Computed values

RPBE//r2SCAN+rVV10 predicts that a neutral Ga atom on Al's site in clean 2×2-reconstructed AlN(0001) with aluminum adatoms (cell area 1.00 nm²) (remark: r2SCAN+rVV10 missed its lab check) has a segregation energy from the fifth atomic layer to an adatom's place (negative if favourable) of -2.45 eV, a segregation energy from the fifth atomic layer to the top atomic layer (a site that bears an adatom) (negative if favourable) of -0.83 eV, a segregation energy from the fifth atomic layer to the top atomic layer (a threefold site) (negative if favourable) of -0.4 eV and a segregation energy from the fifth atomic layer to the third atomic layer (negative if favourable) of -0.03 eV.

RPBE//r2SCAN+rVV10 predicts that a neutral B atom on Al's site in clean AlN(0001)-2×2 with Al adatoms (1.00 nm² cell) (remark: r2SCAN+rVV10 missed its lab check) has a segregation energy from the fifth atomic layer to an adatom's place (negative if favourable) of -1.21 eV, a segregation energy from the fifth atomic layer to the top atomic layer (a site that bears an adatom) (negative if favourable) of -0.61 eV, a segregation energy from the fifth atomic layer to the top atomic layer (a threefold site) (negative if favourable) of -0.96 eV and an E$_{seg}$ (atomic layer 5 → 3, negative if favorable) of -0.14 eV.

HSE06-D3(BJ)//r2SCAN+rVV10 gives a neutral Sc atom on Ga's site in clean GaN(0001)-2×2 with Ga adatoms (1.05 nm² cell) (remark: r2SCAN+rVV10 missed its lab check) a segregation energy from the fifth atomic layer to an adatom's place (negative if favourable) of 2.74 eV, a segregation energy from the fifth atomic layer to the top atomic layer (a site that bears an adatom) (negative if favourable) of 0.36 eV, a segregation energy from the fifth atomic layer to the top atomic layer (a threefold site) (negative if favourable) of -0.67 eV and an E$_{seg}$ (atomic layer 5 → 3, negative if favorable) of -0.06 eV.

RPBE//r2SCAN+rVV10 predicts that a neutral C atom on As's site in clean GaAs(111)B-2×2 (1.66 nm² cell) (remark: r2SCAN+rVV10 missed its lab check) has a segregation energy from the fifth atomic layer to an adatom's place (negative if favourable) of 0.74 eV, a segregation energy from the fifth atomic layer to the top atomic layer (a site that bears an adatom) (negative if favourable) of 0.06 eV, a segregation energy from the fifth atomic layer to the top atomic layer (a threefold site) (negative if favourable) of 0.43 eV and an E$_{seg}$ (atomic layer 5 → 3, negative if favorable) of -0.29 eV.